First-principles data

| compound | system | method | remark | log10 k_des (s⁻¹) at 200 °C | log10 k_des (s⁻¹) at 300 °C | log10 k_des (s⁻¹) at 400 °C |
|---|---|---|---|---|---|---|
| HCHO on the Mo/Si-terminated (110) surface of tetragonal MoSi2 | - | detailed balance with unit sticking on r2SCAN+rVV10//rev-vdW-DF2 | the same calculation in rev-vdW-DF2 missed its lab check on binding energies | -4.9 | -1.0 | 1.7 |
| (CH3)3CNH2* on Mo(321) | - | detailed balance with unit sticking on r2SCAN+rVV10//rev-vdW-DF2 | the same calculation in rev-vdW-DF2 missed its lab check on binding energies | -0.6 | 2.5 | 4.6 |
| CH3 adsorbed on Si-terminated NbSi2(10-12) | - | detailed balance with unit sticking on optB88-vdW//rev-vdW-DF2 | the same calculation in rev-vdW-DF2 missed its lab check on binding energies | -8.6 | -4.2 | -1.1 |
| SiH3CH3* on Si-terminated TiSi2(021) (C49 phase, cell with a < c < b) | - | detailed balance with unit sticking on rev-vdW-DF2 | this method missed its lab check on binding energies | 12.5 | 12.9 | 13.2 |
| Al(CH3CH(CH2)CH3)F2(ads) on NiAl(110) terminated by a mixed Al/Ni layer | - | detailed balance with unit sticking on rev-vdW-DF2 | this method missed its lab check on binding energies | -1.4 | 2.0 | 4.3 |
| O2* on Co(0001) | - | detailed balance with unit sticking on r2SCAN+rVV10//rev-vdW-DF2 | the same calculation in rev-vdW-DF2 missed its lab check on binding energies; its magnetic state may differ from rev-vdW-DF2's; some starts fell apart, so it may be short-lived | 7.2 | 8.7 | 9.7 |
| Ta((CH3)3CN)(N(CH3)2)3 adsorbed on Al-terminated Al3Ta(110) | - | detailed balance with unit sticking on r2SCAN+rVV10//rev-vdW-DF2 | the same calculation in rev-vdW-DF2 missed its lab check on binding energies | -5.8 | -0.8 | 2.7 |
| Al(N(CH3)2)2(iPr-amd) adsorbed on Al-terminated θ-CuAl2(001) | iPr-amd: N,N'-diisopropylacetamidinate | detailed balance with unit sticking on optB88-vdW//rev-vdW-DF2 | the same calculation in rev-vdW-DF2 missed its lab check on binding energies | -1.5 | 2.6 | 5.5 |
| cod adsorbed on Ir(211) | cod: 1,5-cyclooctadiene | detailed balance with unit sticking on r2SCAN+rVV10//rev-vdW-DF2 | the same calculation in rev-vdW-DF2 missed its lab check on binding energies | -21.0 | -14.1 | -9.3 |
| CHCCHO* on Cu(111) | - | detailed balance with unit sticking on RPBE//rev-vdW-DF2 | the same calculation in rev-vdW-DF2 missed its lab check on binding energies | 11.3 | 12.5 | 13.3 |
| Br adatom on the Al-terminated (110) surface of Al3Ti | - | detailed balance with unit sticking on optB88-vdW//rev-vdW-DF2 | the same calculation in rev-vdW-DF2 missed its lab check on binding energies | -20.1 | -14.2 | -10.0 |
| SiH2I2 adsorbed on Ni-terminated δ-Ni2Si(100) (axes b < a < c) | - | detailed balance with unit sticking on r2SCAN+rVV10//rev-vdW-DF2 | the same calculation in rev-vdW-DF2 missed its lab check on binding energies; an adsorbate has partly split; some starts fell apart, so it may be short-lived | -12.4 | -7.2 | -3.6 |